rev-vdW-DF2 gives the band of the Si-H stretch of SiH bonded to Ge and two Si (one mode per cell) at the reacting site before the step Si2H6(g) → Si2H5* + H* (at two bonded surface atoms (bare Ge and bare Ge)) on otherwise hydrogen-covered silicon (110) face (cell covering 1.3 square nanometres) a bond length averaged over the stretching bonds of 1.511 Å.

rev-vdW-DF2 predicts that the band of the Al-O stretch of OH bonded to two Al (mixed with the motion of the slab's own bonds; 3 modes per cell) at the reacting site after the step O-H* + HfCl4 → O-HfCl3* + HCl on hydroxylated alpha-Al$_{2}$O$_{3}$ (0001) carrying 15.3 × 10¹⁴ bridging OH/cm² (cell covering 1.4 square nanometres) (remark: the product may have lower forms) has a bond length averaged over the stretching bonds of 1.811 Å.

DFT (PBEsol) predicts that the band of the antisymmetric Si-N stretch of N bonded to Hf and two Si (mixed with the Hf-N stretch of N bonded to Hf and two Si; one mode per cell) at the reacting site after the step Hf(NEtMe)4 → Hf(NEtMe)3* + NEtMe* on bare β-Si3N4(0001) (1.5 nm² cell) (remark: the product may have lower forms) has a bond length averaged over the stretching bonds of 1.757 Å.

rev-vdW-DF2 gives the band of the antisymmetric Si-C stretch of CH3 bonded to Si (mixed with the skeletal bend at Si bonded to two C and two O; rock of CH3 bonded to Si; one mode per cell) at the reacting site after the step O-H* + O-SiMe2(NMe2)* → (O)2SiMe2* + HNMe2 (earlier: SiMe2(NMe2)2 binds at O-H and loses NMe2 as HNMe2) on a-SiO$_{2}$ surface at a coverage of 4.1 OH/nm² (cell covering 1.5 square nanometres) (remark: one small patch, and a learned potential made the glass; the product may have lower forms) a bond length averaged over the stretching bonds of 1.855 Å.

DFT (PBEsol) predicts that the band of the Ge-O stretch of OH bonded to Ge (2 modes per cell) at the reacting site before the step O-H* + Hf(NEtMe)4 → O-Hf(NEtMe)3* + HNEtMe on fully passivated Ge(100)-2×1 with one OH on each dimer atom along one side of the row and one H on each along the other (cell covering 1.3 square nanometres) has a bond length averaged over the stretching bonds of 1.807 Å.

rev-vdW-DF2 gives the band of the antisymmetric N-C stretch of CH3 bonded to N (mixed with the skeletal bend at Hf bonded to five N; 2 modes per cell) at the reacting site after the step N-H* + Hf(NMe2)4 → N-Hf(NMe2)3* + HNMe2 on AlN(10-10) fully covered with Al–NH$_{2}$ and N–H groups (one adsorbate per top-layer Al or N) (cell covering 0.9 square nanometres) (remark: the product may have lower forms) a bond length averaged over the stretching bonds of 1.451 Å.

r2SCAN+rVV10 gives the band of the N-H stretch of NH bonded to C and Hf (one mode per cell) at the reacting site after the step OH* + aniline → NHPh* + H2O on hydroxylated m-HfO$_{2}$(-111) (2.3 terminal OH and 2.3 μ-OH per nm²) (cell covering 1.3 square nanometres) (remark: the product may have lower forms) a bond length averaged over the stretching bonds of 1.015 Å and an interatomic force constant along the bond axis, from the Cartesian Hessian of 40.6 eV/Å².